First-principles data

Crystal & Space group & Case & Theory & Remark & Result \\
\hline
ZB GaAs & - & bismuth-on-gallium substitution, net spin 0 μB at charge +2 and 1 μB at charge +1 & DD-r2SCAN & such barriers missed their lab check, and real ones can be far lower & electron capture barrier from Marcus theory (initial charge state +2) 1.83 eV; classical hole capture barrier at charge +1 from the configuration coordinate diagram 0.04 eV; Marcus-theory energy barrier to hole capture, initial charge +1 0.03 eV \\
non-crystalline SiO2 carrying 4.1 Si-CH3 moieties per nm² & - & etch step (*O)2Si(CH3)2 + HF(g) + NH3(g) → (*O)SiF(CH3)2 + *OH + NH3(g) (HF breaking the Si-O back bond, with NH3 as the proton's relay), at the Si that starts bonded to O at 1.64, O at 1.65, C at 1.84 and C at 1.85 Å, whose 1.64 Å bond breaks, 1.45 nm² cell & rev-vdW-DF2//r2SCAN+rVV10 & r2SCAN+rVV10 missed its lab check on barriers; may include the release of crowding strain; one patch of a glass that a learned potential made; one site of one small amorphous model & forward barrier from the adsorbed state 0.83 eV; energy of the transition state with respect to the infinitely separated reactants -0.37 eV; reverse barrier from the adsorbed products 0.70 eV \\
wurtzite-type ZnO with calcium substituted on 25% of the cation sites & - & (0001) film at 0% biaxial strain, one quasi-random Zn36Ca12O48 cell, uniform polarization reversal through the layered hexagonal structure & r2SCAN meta-GGA & not checked against measurements & energy barrier for polarization reversal 164.0 meV per formula unit; ΔE between final and initial polarization states, E_final − E_initial, with dopants kept on their original sites 5.2 meV per formula unit; half of the polarisation reversal 2P_s along the c-axis 70.3 μC/cm² \\
Al3Ta & I4/mmm & D022 structure, under a constant hydrostatic pressure of 4 GPa, in shear on (001) along [010], other stresses relaxed, stress and strain counted from the hydrostatic state & r2SCAN meta-GGA & past the first instability in r2SCAN & strain perpendicular to the slip plane at a shear strain of 24.5% 4.6 %; strain perpendicular to the slip plane at a shear strain of 28% 5.8 %; strain perpendicular to the slip plane at a shear strain of 30% 6.4 %; strain perpendicular to the slip plane at a shear strain of 31.5% 7.0 %; strain perpendicular to the slip plane at a shear strain of 32.4% 7.2 %; strain perpendicular to the slip plane at a shear strain of 33.2% 7.5 % \\
T-phase (P4mm) PbTiO3 (001) layer between two grounded Cu (001) contacts & - & 17 cation planes thick, ending in TiO2, fcc Cu strained to fit the film, abrupt single-domain model, planes counted from the interface that the polarization points away from & r2SCAN+rVV10 & not checked against measurements; the electrode is strained by up to 8.7% & cation–anion polar displacement along the film normal in cation plane 1 0.29 Å; cation–anion polar displacement along the film normal in cation plane 2 0.28 Å; cation–anion polar displacement along the film normal in cation plane 3 0.26 Å; cation–anion polar displacement along the film normal in cation plane 4 0.31 Å; cation–anion polar displacement along the film normal in cation plane 5 0.25 Å; cation–anion polar displacement along the film normal in cation plane 6 0.31 Å \\
reaction Me-amd* → CH3NC(CH3)NCH2* + H* on Ru(10-15) precovered with 23.6 B per nm² & - & 1.35 nm² cell, Me-amd: N,N'-dimethylacetamidinate & r2SCAN+rVV10//rev-vdW-DF2 & the same calculation in rev-vdW-DF2 missed its lab check on clean surfaces' barriers; the surface itself rearranges; the barrier may be far too high, as the path may not begin at the reactant's lowest pose; the search may have missed a lower arrangement of the layer; the barrier may be too low, as DFT didn't follow the whole path & reverse activation energy relative to the separately adsorbed products 2.11 eV \\
tetragonal (P42/nmc) Hf0.5Zr0.5O2 with Sr on 6.25% of the cation sites and compensating vacancies on 3.12% of the O sites & - & clamped to the polar phase's (111) plane at -2% biaxial strain, in its own lowest orientation, one quasi-random Hf15Zr15Sr2O62 cell & r2SCAN meta-GGA & the same calculation in r2SCAN+rVV10 missed its lab check; the tetragonal cell is distorted, and is tetragonal only on average & energy relative to the polar orthorhombic Pca2_1 film -34.9 meV per formula unit \\
NiCl/N(CH3)2-covered δ-Ni2Si(100) (b < a < c, Ni-terminated, 3.8 N(CH3)2/nm²) & - & 1.05 nm² cell & RPBE//rev-vdW-DF2 & the same calculation in rev-vdW-DF2 missed its lab check on clean surfaces; the layer rearranges into a higher form than its reference, and a lower one may exist & formation energy (reference species: Ni(s), HCl(g), H2(g)) -0.46 eV; change in E_ads with respect to the pristine surface (positive = less strongly bound) 0.56 eV \\
amorphous multicomponent oxide with In, Ga and Zn cations in a mole ratio of 1:4:1 & - & Ga atom (neighbours O at 1.83, 1.84, 1.85 and 1.89 Å; nearest metal Zn at 3.24 Å), defect-free, quenched sample 3 & r2SCAN meta-GGA & not checked against measurements; a learned potential made the glass & initial-state gallium 1s core-electron binding energy minus its mean value in the film without defects -0.04 eV \\
hydroxylated m-HfO2(-111), 2.3 terminal OH nm⁻² and 2.3 bridging OH nm⁻² & - & ordered monolayer of the silanetriol C18H40O3Si (O-H* + R-Si(OH)3 → O-Si(OH)2R* + H2O, R = octadecyl) & rev-vdW-DF2 & not checked against measurements; the silanes aren't cross-linked; a small difference, which magnifies errors; at one density or more, protons moved, so the layer isn't quite the equation's product; at one density or more, includes a rearrangement of the surface & reaction energy ΔE_r per molecule inserted into the monolayer (from 2.29 to 4.58 molecules/nm², negative if downhill) -1.8 eV \\
TiSi2 & Cmcm & C migration by the interstitial mechanism & r2SCAN meta-GGA & not checked against measurements & E_m along [001] (no ZPE) 1.69 eV; migration energy E_m along [001] including zero-point energy 1.66 eV \\
one Ga adatom on Cl/Si(100)-(2×1) with Cl–Si–Si–Cl dimers & - & - & r2SCAN+rVV10 & may depend on the cell and k-mesh & minimum adatom–Cl distance at the TS of the lowest-barrier hop 2.58 Å; Δz from the clean surface's topmost atom, at the saddle point of the hop with the lowest activation energy 1.55 Å; net Bader charge at the saddle point of the lowest-energy hopping path 0.75 e; magnitude of the adatom's Hirshfeld spin moment at the transition state of the lowest-barrier hop 0.00 μB \\